{"formula": "GeSb3", "sg": "R-3m, #166", "xc": "r2SCAN+SOC", "remark": "doubtful", "energy of mixing from Sb and Ge in the R-3m structure [meV/atom]": 15.76}
{"formula": "Ge7Sb", "sg": "R3m, #160", "xc": "r2SCAN+SOC", "remark": "doubtful: the cell and its end members may not have kept one structure", "energy of mixing from Sb and Ge in the R-3m structure [meV/atom]": 54.65}
{"formula": "Ge5Sb3", "sg": "Pm-3m, #221", "xc": "HSE06", "remark": "doubtful: the cell and its end members may not have kept one structure", "energy of mixing from Sb and Ge in the R-3m structure [meV/atom]": 86.58}